formula & symmetry & system & method & remark & result \\
\hline
MgF2 & I41/amd & F migration by the interstitial mechanism, charge: -1, path: the easiest that leads in all three directions & r²SCAN on a learned potential's paths & - & energy barrier for 3D migration 0.08 eV \\
α-Al$_2$O$_3$ & - & Cu interstitial defect complexed with substitutional La on the Al site (Cu$_{i}$–La$_{Al}$) & HSE06 & the host may rearrange around La_Al–Cu_i(-1); the host may rearrange around Cu_i(-1) & complex binding energy ((La$_{Al}$–Cu$_{i}$)[−1] from La$_{Al}$[0] + Cu$_{i}$[−1], > 0 is attractive) 0.75 eV \\
3C-SiC & - & Mo diffusing interstitially, 1+ charge state, unpaired electrons: 1 & r2SCAN & this method missed its lab check & migration energy for three-dimensional diffusion 1.72 eV \\
triclinic Na$_4$PbO$_4$ (sodium lead oxide) & No. 2 & substitutional Mg on the Na site (Mg$_{Na}$), Wyckoff position 2i (0.25, 0.75, 0.99) & r²SCAN with HSE06 band edges & further charges may be stable & charge-state transition level (+1/−1) referenced to the VBM 2.68 eV; charge-state transition level (+1/−1) under the CBM 0.14 eV \\
orthorhombic HgCd$_2$Te$_3$ (mercury cadmium telluride) & No. 36 & H interstitial defect (H$_{i}$) & HSE06 & - & charge-state transition level (+1/0) referenced to the VBM 1.06 eV; charge-state transition level (+1/0) under the CBM 0.00 eV \\
rhombohedral Y$_8$SiTe$_3$Se$_3$ & No. 166 & neutral vacancy on the Se sublattice (V$_{Se}$), selenium-rich environment & r²SCAN+rVV10 & - & formation energy E$_f$ 4.75 eV \\
trigonal Mg$_2$SeS & No. 156 & (11-20) surface, Mg$_2$SeS termination above Mg$_2$SeS & r2SCAN & - & outward shift δz of outer S atoms with respect to mid-slab -0.06 Å; outward shift δz of outer Se atoms with respect to mid-slab 0.27 Å \\
trigonal Rb$_2$TbYO$_4$ (rubidium terbium yttrium oxide) & No. 164 & substitutional Mg on the Tb site (Mg$_{Tb}$) & r²SCAN with HSE06 band edges & 4f levels left out & charge-state transition level (0/−1) referenced to the VBM 1.32 eV; charge-state transition level (0/−1) under the CBM 3.99 eV \\
rhombohedral CaBi$_2$HfO$_6$ (calcium bismuth hafnium oxide) & No. 146 & substitutional N on the O site (N$_{O}$), 9b site (0.01, 0.42, 0.78) & HSE06 & - & charge-state transition level (+3/+2) referenced to the VBM 0.70 eV; charge-state transition level (+3/+2) under the CBM 3.58 eV \\
monoclinic RbGaCr$_2$O$_8$ (rubidium gallium chromium oxide) & No. 12 & substitutional F on the O site (F$_{O}$), Wyckoff position 4i (0.32, 0, 0.88) & r²SCAN with HSE06 band edges & further charges may be stable & charge-state transition level (+1/0) referenced to the VBM 2.27 eV; charge-state transition level (+1/0) under the CBM 1.49 eV \\
orthorhombic C$_{10}$H$_8$CdN$_6$S$_2$ & No. 64 & vacancy on the H sublattice (V$_{H}$), 16g position (0.11, 0.2, 0.06), host decomposition products as atomic reservoirs & r²SCAN+rVV10 with HSE06 band edges & - & formation energy for E$_F$ in the middle of the band gap 1.78 eV \\
orthorhombic Ta$_3$N$_5$ (tantalum nitride) & No. 63 & (001) surface, a half layer of TaN termination above N & r2SCAN & - & directionally averaged tensile surface stress 0.7 N/m \\
tetragonal Sc$_2$TeO$_6$ & No. 136 & native O interstitial (O$_{i}$) & HSE06 & further charges may be stable & charge-state transition level (0/−2) referenced to the VBM 2.69 eV; charge-state transition level (0/−2) under the CBM 1.65 eV \\
orthorhombic Ca-Pb compound Ca$_2$Pb & No. 62 & self-trapped electron polaron & r2SCAN & no self-trapped carrier was found & polaron stabilization energy 0.00 eV \\
monoclinic FeRuO$_4$ (iron ruthenium oxide) & No. 14 & (10-1) surface, 2 O termination above FeRu, from the bulk band edges & HSE06 & - & ionization energy 8.17 eV \\
YAgTe2 & P-421m & Y on Ag's site & r²SCAN+rVV10 with HSE06 band edges & - & charge-state transition level (+2/+1) referenced to the VBM 1.00 eV; charge-state transition level (+2/+1) under the CBM 0.45 eV; charge-state transition level (+1/0) referenced to the VBM 1.27 eV; charge-state transition level (+1/0) under the CBM 0.17 eV \\